Computed values

Crystal & Symmetry & Case & Method & Remark & Result \\
\hline
pristine ruthenium (0001) substrate & - & Cl atom (in Cl4W; bonded to W, and to Ru of the surface; one of 3 alike) of the adsorbed product of the step WCl5 → WCl4* + Cl*, adsorbed at an areal density of 0.99/nm² & RPBE ΔSCF on r2SCAN+rVV10 geometries & not checked against measurements; the product may have lower forms & core-level Cl 2p3/2 binding-energy shift (relative to Cl bonded to H in gaseous HCl, after adding the adsorbate-free surface's work function) -3.61 eV \\
low-density non-crystalline InGaZnO₄ (mass density 5.24 g/cm³) & - & O atom (bonded to 1 In and 2 Ga; 3.70 Å from the defect) at an O vacancy (charge +2; the missing O was bonded to 2 In and 1 Zn; nearest metals In at 2.0 Å, In at 2.1 Å, Zn at 2.3 Å, Ga at 3.1 Å and Zn at 3.2 Å) & LAK on r2SCAN geometries & such values missed their lab check; a learned potential made the glass; includes a lasting rearrangement of the glass & quadrupole coupling C_Q of ¹⁷O 3.18 MHz \\
wurtzite-type ZnO with Mg substituting 25% of the cations in c-axis-oriented columns & - & no applied stress or strain, Zn₃₆Mg₁₂O₄₈ cell, mono-domain & DFT-LDA & not checked against measurements & elastic constant C11 215 GPa; elastic constant C12 131 GPa; elastic constant C13 116 GPa; elastic constant C33 216 GPa; elastic constant C44 41 GPa \\
third transition state in the aqueous cleavage of the Si-N bond of Si(NH2)3-NHSiF3 (a cluster model of silicon nitride) by HF with H3O⁺ & - & 3 further explicit waters, etchant at 1 mol/L, its parts already together, associative path; at this point: H transfer & B3LYP-D4/C-PCM & - & Si-N distance (bond to the leaving group) 1.743 Å; magnitude of the imaginary frequency 248 cm-1 \\
amorphous Al₂O₃ with 7.2×10¹⁴ OH/cm² & - & reaction SiH3Cl → SiH3* + Cl*, supercell area of 1.11 nm² & r2SCAN+rVV10 & one patch of a glass that a learned potential made; the slab has a lower form & Si-O distance at the transition state (a bond that the reaction forms) 1.92 Å; Cl-Al distance at the transition state (a bond that the reaction forms) 2.86 Å; Si-Cl distance at the transition state (a bond that the reaction breaks) 2.28 Å; lower bound on the transition state's imaginary frequency 229 cm-1 \\
gas-phase reaction HfCl4 + cyclo[NHSiH2NHSiH2] → Hf(NHSiH2NHSiH2Cl)Cl3 & - & second reactant: a molecular model of a silazane ring of two Si; surface modeled: silicon nitride & r2SCAN-D4//ωB97X-D3(BJ) & not checked against measurements; a structure keeps a stray imaginary mode & activation enthalpy at 298 K (from separated reactants, singlet path) -20.6 kJ/mol \\
diamond cubic Si & Fd3̄m, no. 227 & Ta_Si, charge state -1, 2 unpaired electrons, free-carrier scattering neglected & r2SCAN + T-matrix and Boltzmann transport & this method missed its lab check on dopants that give free carriers; leaves out scattering by the defect's spin or reorientation & lattice thermal conductivity at 300 K (1e17 defects/cm³) 163 W/(m K); lattice thermal conductivity at 300 K (1e18 defects/cm³) 152 W/(m K); lattice thermal conductivity at 300 K (1e19 defects/cm³) 116 W/(m K); lattice thermal conductivity at 300 K (1e20 defects/cm³) 53.3 W/(m K) \\
product complex of the gas-phase silylation CoCp2 + SiH4 → Co(SiH3)Cp + CpH & - & spin-1/2 state & ωB97X-D3(BJ) & - & Co-C distance (bond that the reaction breaks) 1.99 Å; Co-C Mayer bond order (bond that the reaction breaks) 1.27; H-Si distance (bond that the reaction breaks) 2.64 Å; H-Si Mayer bond order (bond that the reaction breaks) 0.00; Co-Si distance (bond that the reaction forms) 2.25 Å; Co-Si Mayer bond order (bond that the reaction forms) 0.82 \\
gaseous HCHO & - & 10 Pa in 100 Pa of N2 & unimolecular rate theory on CCSD(T)//PBE0-D3(BJ) & the same calculation in ωB97M-V missed its lab check on main-group rates & log10 of the total one-step unimolecular decomposition rate in s⁻¹ (100 °C) -37.3; log10 of the total one-step unimolecular decomposition rate in s⁻¹ (200 °C) -27.1; log10 of the total one-step unimolecular decomposition rate in s⁻¹ (300 °C) -20.5; log10 of the total one-step unimolecular decomposition rate in s⁻¹ (400 °C) -15.9 \\
low-cristobalite SiO₂ (101) facet terminated by single silanols at 4.9/nm² & - & surface O atom (bonded to H and Si, and to Hf of the adsorbate; 0.1 Å below the adsorbate-free surface's top heavy atom) beside the adsorbed product of the step O-Hf(NEtMe)3* + H → O-Hf(NEtMe)2* + HNEtMe (earlier: Hf(NEtMe)4 binds at O-H and loses NEtMe as HNEtMe), adsorbed at an areal density of 0.61/nm² & HSE06 ΔSCF on r2SCAN+rVV10 geometries & its lab check passed, but had no case like this; the product may have lower forms; less sure, as electrons probably drifted into a level that the hole pulls down & core-level O 1s binding energy (from the vacuum level of the adsorbate-free surface, calibrated to one measured line) 539.07 eV; core-level O 1s binding-energy shift (relative to the substrate's own line) 1.12 eV \\
*SiF₂I → *SiF₂ + *I on the Ni/Si-terminated NiSi(111) facet & - & - & rev-vdW-DF2 & - & Si-I distance in the transition state (breaking bond) 3.13 Å; magnitude of the transition state's imaginary frequency (rigid slab) 26 cm-1; net Bader charge on the adsorbate in the transition state -0.22 e; zero-point correction to the forward barrier -0.01 eV \\
gas-phase electron-impact dissociative ionization AuBr₃ + e⁻ → Br⁺ + AuBr₂ + 2e⁻ & - & - & ωB97M-V//ωB97X-D3(BJ) & not checked against measurements; includes a large, rough spin-orbit shift & thermochemical threshold energy at 0 K 12.55 eV \\
amorphous indium gallium zinc oxide with an atomic ratio of In:Ga:Zn = 1:3:6 & - & H atom (neighbours Ga at 1.64 Å (which has 4 O), Zn at 1.92 Å (4 O); nearest O at 2.42 and 2.48 Å) at interstitial H (charge -1; as H on metal; nearest metals Ga at 1.6 Å, Zn at 1.9 Å, Ga at 2.5 Å, Zn at 3.2 Å and Zn at 3.5 Å) & HSE06 on r2SCAN geometries & such values missed their lab check, which had only other elements; a learned potential made the glass; usually not the lowest form at this charge & quadrupole coupling C_Q of ²H 0.049 MHz; field-gradient asymmetry η 0.74 \\
SiH₃CH₂CHCH₂* dissociation into CH₂CHCH₂* and SiH₃* on the Co/Si-terminated CoSi(100) surface & - & - & optB88-vdW//rev-vdW-DF2 & the same calculation in rev-vdW-DF2 missed its lab check; it probably has a faster way to split & activation barrier from the adsorbed reactant 1.07 eV; energy of the transition state relative to the gas-phase reactant -1.02 eV \\
C49 HfSi₂ & Cmcm, no. 63 & - & rev-vdW-DF2 & - & shortest Hf-Si distance 2.695 Å; shortest Si-Si distance 2.419 Å \\
RuO₄/O-terminated TiN(111), O filling the next N layer, one in three O bearing H & - & adsorbed without dissociation, 1.08/nm² & RPA@PBEsol//r2SCAN+rVV10 & not checked against measurements; partly dissociated, with a bond stretched by over 18%; an idealized termination; a bond of the surface opens & adsorption energy (negative if bound) -3.59 eV \\